DFT results

| crystal | space group | case | theory | remark | work function Φ [eV] |
|---|---|---|---|---|---|
| intermetallic ZrAg2In | P4mm | (110) facet, 6.8 Å film | MS-PBEl | - | 4.01 |
| intermetallic WCu4Al3 | - | (110) surface slab, about 8 Å thick, with Pt for the outermost Al | r2SCAN | - | 4.78 |
| hafnium titanium sulfide (HfTiS4) | - | tantalum-on-hafnium substitution (TaHf) in a sheet, 1 in 6 | r²SCAN+D3(BJ)-ATM | doubtful | 5.52 |
| intermetallic CaPb | P4/mmm | (110) facet, 5.0 Å film | r²SCAN+SOC | - | 2.62 |